We ran r2SCAN+rVV10 on amorphous Si62Sr32Al6 oxide (remark: a learned potential made the glass) and found that its harmonic c_V at 500 K is 0.740 kJ/(kg K) and its harmonic c_V at 600 K is 0.779 kJ/(kg K).

When amorphous Ta68Zr18Al14 oxide is calculated with r2SCAN+rVV10 (remark: a learned potential made the glass), the harmonic c_V at 500 K is 0.397 kJ/(kg K) and the harmonic c_V at 600 K is 0.413 kJ/(kg K).

We ran r2SCAN+rVV10 on amorphous Si81Al12B7 oxide (remark: a learned potential made the glass; the cells have voids) and found that its harmonic c_V at 100 K is 0.267 kJ/(kg K), its harmonic c_V at 150 K is 0.419 kJ/(kg K), its harmonic c_V at 200 K is 0.547 kJ/(kg K), its harmonic c_V at 250 K is 0.656 kJ/(kg K), its harmonic c_V at 300 K is 0.747 kJ/(kg K) and its harmonic c_V at 400 K is 0.888 kJ/(kg K).

We ran r2SCAN+rVV10 on C$_{76}$Si$_{14}$O$_{10}$ glass (density 2.637 g/cm³) (remark: a learned potential made the glass) and found that its harmonic c_V at 500 K is 1.13 kJ/(kg K) and its harmonic c_V at 600 K is 1.26 kJ/(kg K).

When amorphous Si88N12 at 2.424 g/cm³ is calculated with r2SCAN+rVV10 (remark: a learned potential made the glass), the harmonic c_V at 100 K is 0.278 kJ/(kg K), the harmonic c_V at 150 K is 0.444 kJ/(kg K), the harmonic c_V at 200 K is 0.571 kJ/(kg K), the harmonic c_V at 250 K is 0.660 kJ/(kg K), the harmonic c_V at 300 K is 0.724 kJ/(kg K) and the harmonic c_V at 400 K is 0.804 kJ/(kg K).

We ran r2SCAN+rVV10 on amorphous Sn0.14Ge0.23Te0.32Se0.31 (remark: a learned potential made the glass) and found that its harmonic c_V at 500 K is 0.249 kJ/(kg K) and its harmonic c_V at 600 K is 0.250 kJ/(kg K).

We ran r²SCAN on amorphous Ni72N28 (remark: a learned potential made the glass) and found that its harmonic c_V at 500 K is 0.501 kJ/(kg K) and its harmonic c_V at 600 K is 0.512 kJ/(kg K).

We ran r2SCAN+rVV10 on amorphous Al0.78Mg0.22O1.39 (remark: a learned potential made the glass) and found that its harmonic c_V at 100 K is 0.239 kJ/(kg K), its harmonic c_V at 150 K is 0.418 kJ/(kg K), its harmonic c_V at 200 K is 0.576 kJ/(kg K), its harmonic c_V at 250 K is 0.704 kJ/(kg K), its harmonic c_V at 300 K is 0.806 kJ/(kg K) and its harmonic c_V at 400 K is 0.945 kJ/(kg K).

We ran r2SCAN+rVV10 on amorphous Hf0.82Mg0.1La0.08O1.86 (remark: a learned potential made the glass) and found that its harmonic c_V at 100 K is 0.121 kJ/(kg K), its harmonic c_V at 150 K is 0.180 kJ/(kg K), its harmonic c_V at 200 K is 0.227 kJ/(kg K), its harmonic c_V at 250 K is 0.262 kJ/(kg K), its harmonic c_V at 300 K is 0.287 kJ/(kg K) and its harmonic c_V at 400 K is 0.319 kJ/(kg K).

We ran r2SCAN+rVV10 on amorphous Sn0.69Ga0.31O1.845 (remark: a learned potential made the glass) and found that its harmonic c_V at 100 K is 0.163 kJ/(kg K), its harmonic c_V at 150 K is 0.246 kJ/(kg K), its harmonic c_V at 200 K is 0.312 kJ/(kg K), its harmonic c_V at 250 K is 0.361 kJ/(kg K), its harmonic c_V at 300 K is 0.398 kJ/(kg K) and its harmonic c_V at 400 K is 0.446 kJ/(kg K).

When amorphous B-Si-H (13 at.% Si and 9 at.% H, balance B, mass density 1.985 g cm⁻³) is calculated with r2SCAN+rVV10 (remark: a learned potential made the glass), the harmonic c_V at 500 K is 1.54 kJ/(kg K) and the harmonic c_V at 600 K is 1.66 kJ/(kg K).

When amorphous Fe64B23Mo13 is calculated with r²SCAN (remark: a learned potential made the glass), the harmonic c_V at 500 K is 0.460 kJ/(kg K) and the harmonic c_V at 600 K is 0.468 kJ/(kg K).

When amorphous Ga0.79Ge0.21O1.605 is calculated with r2SCAN+rVV10 (remark: a learned potential made the glass), the harmonic c_V at 500 K is 0.593 kJ/(kg K) and the harmonic c_V at 600 K is 0.616 kJ/(kg K).

We ran r2SCAN+rVV10 on amorphous Al0.54La0.46O1.5 (remark: a learned potential made the glass) and found that its harmonic c_V at 100 K is 0.189 kJ/(kg K), its harmonic c_V at 150 K is 0.281 kJ/(kg K), its harmonic c_V at 200 K is 0.352 kJ/(kg K), its harmonic c_V at 250 K is 0.407 kJ/(kg K), its harmonic c_V at 300 K is 0.449 kJ/(kg K) and its harmonic c_V at 400 K is 0.504 kJ/(kg K).

When amorphous Ta0.54Ti0.36Si0.1O2.27 is calculated with r2SCAN+rVV10 (remark: a learned potential made the glass), the harmonic c_V at 100 K is 0.150 kJ/(kg K), the harmonic c_V at 150 K is 0.230 kJ/(kg K), the harmonic c_V at 200 K is 0.294 kJ/(kg K), the harmonic c_V at 250 K is 0.343 kJ/(kg K), the harmonic c_V at 300 K is 0.380 kJ/(kg K) and the harmonic c_V at 400 K is 0.429 kJ/(kg K).

We ran r2SCAN+rVV10 on amorphous Sb17Ge9Se64Te10 (remark: a learned potential made the glass) and found that its harmonic c_V at 500 K is 0.271 kJ/(kg K) and its harmonic c_V at 600 K is 0.273 kJ/(kg K).

We ran r2SCAN+rVV10 on amorphous Zr60Bi40 oxide (remark: a learned potential made the glass) and found that its harmonic c_V at 500 K is 0.381 kJ/(kg K) and its harmonic c_V at 600 K is 0.391 kJ/(kg K).

When amorphous Hf0.75Ti0.16Sr0.09O1.91 is calculated with r2SCAN+rVV10 (remark: a learned potential made the glass), the harmonic c_V at 500 K is 0.360 kJ/(kg K) and the harmonic c_V at 600 K is 0.372 kJ/(kg K).

When amorphous B0.44Ge0.36Si0.2O1.78 is calculated with r2SCAN+rVV10 (remark: a learned potential made the glass), the harmonic c_V at 500 K is 0.827 kJ/(kg K) and the harmonic c_V at 600 K is 0.883 kJ/(kg K).

When amorphous Si0.35Ti0.07Te0.58O2 is calculated with r2SCAN+rVV10 (remark: a learned potential made the glass), the harmonic c_V at 100 K is 0.199 kJ/(kg K), the harmonic c_V at 150 K is 0.286 kJ/(kg K), the harmonic c_V at 200 K is 0.353 kJ/(kg K), the harmonic c_V at 250 K is 0.405 kJ/(kg K), the harmonic c_V at 300 K is 0.446 kJ/(kg K) and the harmonic c_V at 400 K is 0.504 kJ/(kg K).

When Fe0.62Co0.14Ni0.07P0.17 glass is calculated with r²SCAN (remark: a learned potential made the glass; some cells are partly ordered), the harmonic c_V at 500 K is 0.459 kJ/(kg K) and the harmonic c_V at 600 K is 0.464 kJ/(kg K).

We ran r2SCAN+rVV10 on amorphous Si60C27N13 at 2.200 g/cm³ (remark: a learned potential made the glass) and found that its harmonic c_V at 500 K is 0.957 kJ/(kg K) and its harmonic c_V at 600 K is 1.00 kJ/(kg K).

When amorphous Ge0.17Sb0.48Te0.35 is calculated with r2SCAN+rVV10 (remark: a learned potential made the glass), the harmonic c_V at 500 K is 0.214 kJ/(kg K) and the harmonic c_V at 600 K is 0.215 kJ/(kg K).

We ran r2SCAN+rVV10 on amorphous Ta0.8Hf0.13Sc0.07O2.365 (remark: a learned potential made the glass) and found that its harmonic c_V at 500 K is 0.353 kJ/(kg K) and its harmonic c_V at 600 K is 0.366 kJ/(kg K).

When amorphous Si-H-N (27 at.% H and 9 at.% N, balance Si, mass density 2.093 g cm⁻³) is calculated with r2SCAN+rVV10 (remark: a learned potential made the glass), the harmonic c_V at 500 K is 1.01 kJ/(kg K) and the harmonic c_V at 600 K is 1.06 kJ/(kg K).

We ran r2SCAN+rVV10 on amorphous Si0.85Sr0.15O1.85 (remark: a learned potential made the glass) and found that its harmonic c_V at 500 K is 0.849 kJ/(kg K) and its harmonic c_V at 600 K is 0.902 kJ/(kg K).

We ran r2SCAN+rVV10 on amorphous Ge0.24Sb0.13Te0.63 (remark: a learned potential made the glass) and found that its harmonic c_V at 100 K is 0.179 kJ/(kg K), its harmonic c_V at 150 K is 0.199 kJ/(kg K), its harmonic c_V at 200 K is 0.207 kJ/(kg K), its harmonic c_V at 250 K is 0.212 kJ/(kg K), its harmonic c_V at 300 K is 0.214 kJ/(kg K) and its harmonic c_V at 400 K is 0.216 kJ/(kg K).

We ran r2SCAN+rVV10 on amorphous Ge0.08Te0.32Se0.6 (remark: a learned potential made the glass) and found that its harmonic c_V at 100 K is 0.202 kJ/(kg K), its harmonic c_V at 150 K is 0.231 kJ/(kg K), its harmonic c_V at 200 K is 0.244 kJ/(kg K), its harmonic c_V at 250 K is 0.251 kJ/(kg K), its harmonic c_V at 300 K is 0.255 kJ/(kg K) and its harmonic c_V at 400 K is 0.259 kJ/(kg K).

We ran r2SCAN+rVV10 on amorphous Hf0.37La0.31Al0.25Ta0.07O1.755 (remark: a learned potential made the glass) and found that its harmonic c_V at 500 K is 0.391 kJ/(kg K) and its harmonic c_V at 600 K is 0.404 kJ/(kg K).

When amorphous Bi0.28Ti0.07Te0.65O1.86 is calculated with r2SCAN+rVV10 (remark: a learned potential made the glass), the harmonic c_V at 500 K is 0.371 kJ/(kg K) and the harmonic c_V at 600 K is 0.381 kJ/(kg K).

We ran r2SCAN+rVV10 on amorphous Ge–Te (25 at.% Ge and 75 at.% Te) (remark: a learned potential made the glass) and found that its harmonic c_V at 100 K is 0.176 kJ/(kg K), its harmonic c_V at 150 K is 0.197 kJ/(kg K), its harmonic c_V at 200 K is 0.206 kJ/(kg K), its harmonic c_V at 250 K is 0.210 kJ/(kg K), its harmonic c_V at 300 K is 0.213 kJ/(kg K) and its harmonic c_V at 400 K is 0.216 kJ/(kg K).

We ran r2SCAN+rVV10 on amorphous Ge85Si10La5 oxide (remark: a learned potential made the glass) and found that its harmonic c_V at 500 K is 0.612 kJ/(kg K) and its harmonic c_V at 600 K is 0.640 kJ/(kg K).